{"formula": "D022 Pd₃V", "case": "Sn_Pd defect (site 2 of 2), sublattice concentration 1/24", "xc": "DFT-r2SCAN", "substitution energy [eV]": -0.89}
{"formula": "Ti4N3", "sg": "I4/mmm", "case": "neutral N vacancy (site 1 of 2), 35-atom cell", "xc": "DFT-r2SCAN", "mean outward shift of the defect site's first shell of neighbours [Å]": 0.030, "largest shift of a host atom [Å]": 0.035}
{"formula": "GeH₆Zn", "sg": "R3̄, #148", "case": "Cu_Zn defect, sublattice concentration 1/4", "xc": "DFT-HSE06", "density of states within about 0.4 eV of the Fermi level [states/eV per atom]": 0.056}
{"formula": "Cr4AlTe8", "sg": "F-43m", "case": "(001) surface, 11.1 Å film", "xc": "DFT-PBEsol", "calculated band gap [eV]": 0.00}
{"formula": "CuAl2-type iron digermanide", "case": "Bi_Ge defect, sublattice concentration 1/16", "xc": "DFT-PBEsol", "density of states within about 0.4 eV of the Fermi level [states/eV per atom]": 0.603, "spin polarisation near the Fermi level [%]": -29.35, "net spin moment of the cell [μB]": 8.84, "largest spin moment on one atom [μB]": 1.288}
{"formula": "ordered ZnSe₀.₅Te₀.₅", "sg": "Pmm2, #25", "case": "neutral Te_Zn defect (next to 4 Te), supercell of 24 atoms", "xc": "DFT-PBEsol", "remark": "doubtful", "net spin moment of the cell [μB]": 0.200, "largest spin moment on one atom [μB]": 0.033}
{"formula": "GaLa₃Si(010) surface", "sg": "P2₁/m, #11", "case": "9.7 Å thick", "xc": "DFT-PBEsol", "work function [eV]": 3.14}
{"formula": "MgSSe₂Zn₂", "sg": "I4̄m2, #119", "xc": "DFT-r2SCAN", "calculated widest gap near the Fermi level [eV]": 2.506, "calculated gap between filled and empty levels [eV]": 2.506}